Calculated properties

ZrHfCa2O6 (space group P4/mmm) was studied in SevenNet-0 (machine-learned potential), where its volume per atom equals 14.1 Å^3/atom.

ScGeGaTe4 (space group I-4m2) was studied in GGA-PBEsol, where its volume per atom equals 27.3 Å^3/atom.